{"formula": "HfO2 (hafnium dioxide)", "sg": "No. 29", "case": "Zr(Hf)–Si(Hf) pair, charge -1, spin 1/2, about C1 symmetry, nucleus: O with 1 Si at 1.68 Å and 2 Hf at 2.17 to 2.22 Å, 1.68 Å from the atom with the most spin", "xc": "r2SCAN on HSE06 geometries", "remark": "the electron may be partly the host's own", "net spin within the atom's Voronoi cell [electrons]": 0.063}
{"formula": "4H-silicon carbide", "case": "F(i)–Ga(Si) pair, 4H polytype, charge -1, spin 1/2, on the hexagonal site of Si, about C1 symmetry, nucleus: C with 4 Si at 1.87 to 1.89 Å, 2.82 Å from the atom with the most spin", "xc": "r2SCAN on HSE06 geometries", "remark": "this charge is never the stable one", "net spin within the atom's Voronoi cell [electrons]": 0.057}
{"formula": "monoclinic ZrO2", "sg": "P21/c", "case": "Ru on Zr's site, charge -3, spin 1/2, about C1 symmetry, nucleus: Zr with 7 O at 2.01 to 2.30 Å and 1 Ru at 2.79 Å, 2.79 Å from the atom with the most spin", "xc": "PBEsol on HSE06 geometries", "remark": "this charge is never the stable one", "net spin within the atom's Voronoi cell [electrons]": -0.018}